Computed values

1. gaseous Mo(C6H6)2, name: bis(benzene)molybdenum: G0W0@ωB97X-D3(BJ)//ωB97X-D3(BJ) (remark: not checked against measurements) binding energy of occupied level 13 (counted from the highest, with levels of like energy grouped) 19.4 eV, binding energy of occupied level 14 (counted from the highest, with levels of like energy grouped) 23.4 eV, binding energy of occupied level 15 (counted from the highest, with levels of like energy grouped) 25.8 eV, binding energy of occupied level 16 (counted from the highest, with levels of like energy grouped) 26.4 eV
2. gaseous Zr(NHMe)4, name: tetrakis(methylamido)zirconium: G0W0@ωB97X-D3(BJ)//ωB97X-D3(BJ) (remark: not checked against measurements) binding energy of occupied level 13 (counted from the highest, with levels of like energy grouped) 35.7 eV